Compound, Symmetry, System, Theory, Remark, Ionization energy [eV], experiment
InGaSe2, R3m, "sheet, 2 layers", BLYP+D3(BJ), doubtful, 5.4, -
W₃S₅Se, Cm, "ultrathin sheet, 2 layers", DFT (PBE), doubtful, 4.9, -
BiTeCl, P6₃mc, "ultrathin sheet, 2 layers", DFT-LDA, doubtful, 7.1, -
moganite (SiO2), C2/c, "(001) surface, 3.4 Å film", WC, -, 8.5, SiO2 (amorphous): ionisation energy = 9.4 eV
TiSnS4, Imma, "(110) surface, 7.5 Å film", DFT-LDA, -, 6.2, -
hexagonal diamond Si, -, "(0001) slab, 9.5 Å film, hydrogen-capped", DFT (PBEsol), -, 4.6, -
As₂Te₃, C2/m, "ultrathin sheet, 2 layers", HSE06@PBE, -, 5.0, -
SnO₂, P3₂21, "(0001) slab, 6.3 Å film", MS2, -, 7.9, SnO2 (P42/mnm): ionisation energy = 7.9 eV